{"compound": "rhombohedral Ag3CrTi3S8", "space_group": "R-3m, #166", "method": "r²SCAN", "⟨V_Bader⟩(Ag) [Å^3]": 18.7, "⟨V_Bader⟩(Cr) [Å^3]": 9.5, "⟨V_Bader⟩(Ti) [Å^3]": 9.2, "⟨V_Bader⟩(S) [Å^3]": 23.1}
{"compound": "tetragonal cadmium tetraiodomercurate(II) (HgCdI4)", "space_group": "P-4m2, #115", "method": "r²SCAN+rVV10", "⟨V_Bader⟩(Hg) [Å^3]": 28.0, "⟨V_Bader⟩(Cd) [Å^3]": 23.0, "⟨V_Bader⟩(I) [Å^3]": 47.9}
{"compound": "monoclinic BaCuSnAs2", "space_group": "C2/m, #12", "method": "r²SCAN+rVV10", "⟨V_Bader⟩(Ba) [Å^3]": 27.1, "⟨V_Bader⟩(Cu) [Å^3]": 14.6, "⟨V_Bader⟩(Sn) [Å^3]": 26.8, "⟨V_Bader⟩(As) [Å^3]": 28.2}
{"compound": "cubic MoCr4Ir", "space_group": "F-43m, #216", "method": "r²SCAN", "⟨V_Bader⟩(Mo) [Å^3]": 14.6, "⟨V_Bader⟩(Cr) [Å^3]": 10.3, "⟨V_Bader⟩(Ir) [Å^3]": 19.3}
{"compound": "orthorhombic barium tellurate (BaTeO4)", "space_group": "Pbcn, #60", "method": "r²SCAN", "⟨V_Bader⟩(Ba) [Å^3]": 26.5, "⟨V_Bader⟩(Te) [Å^3]": 9.0, "⟨V_Bader⟩(O) [Å^3]": 16.7}
{"compound": "Sr2LaFe2O7", "space_group": "I4/mmm", "method": "r²SCAN+U", "⟨V_Bader⟩(Sr) [Å^3]": 16.4, "⟨V_Bader⟩(La) [Å^3]": 17.1, "⟨V_Bader⟩(Fe) [Å^3]": 6.8, "⟨V_Bader⟩(O) [Å^3]": 12.8}
{"compound": "orthorhombic Cs2SrCdSb2", "space_group": "Pmc21, #26", "method": "r²SCAN+rVV10", "⟨V_Bader⟩(Cs) [Å^3]": 37.1, "⟨V_Bader⟩(Sr) [Å^3]": 21.8, "⟨V_Bader⟩(Cd) [Å^3]": 27.1, "⟨V_Bader⟩(Sb) [Å^3]": 49.5}
{"compound": "monoclinic CoInCrS3", "space_group": "P21/m, #11", "method": "r²SCAN", "⟨V_Bader⟩(Co) [Å^3]": 11.1, "⟨V_Bader⟩(In) [Å^3]": 27.0, "⟨V_Bader⟩(Cr) [Å^3]": 9.6, "⟨V_Bader⟩(S) [Å^3]": 23.7}
{"compound": "monoclinic Sr2CaMg2", "space_group": "P21/m, #11", "method": "r²SCAN", "⟨V_Bader⟩(Sr) [Å^3]": 31.1, "⟨V_Bader⟩(Ca) [Å^3]": 23.0, "⟨V_Bader⟩(Mg) [Å^3]": 56.3}
{"compound": "orthorhombic MgFeB4", "space_group": "Cmmm, #65", "method": "r²SCAN", "⟨V_Bader⟩(Mg) [Å^3]": 4.9, "⟨V_Bader⟩(Fe) [Å^3]": 9.3, "⟨V_Bader⟩(B) [Å^3]": 9.2}
{"compound": "orthorhombic BaPdAl4", "space_group": "Cmcm, #63", "method": "r²SCAN", "⟨V_Bader⟩(Ba) [Å^3]": 24.8, "⟨V_Bader⟩(Pd) [Å^3]": 32.2, "⟨V_Bader⟩(Al) [Å^3]": 17.7}
{"compound": "RaOsO3", "space_group": "P63/mmc", "method": "r²SCAN", "⟨V_Bader⟩(Ra) [Å^3]": 24.2, "⟨V_Bader⟩(Os) [Å^3]": 11.5, "⟨V_Bader⟩(O) [Å^3]": 11.9}